DFT results

PET-OMat-S (machine-learned potential) predicts that ordered Ba0.5Ca0.5In0.25Ga0.75Al (I4mm, no. 107) has an average volume per atom of 27.1 Å^3/atom.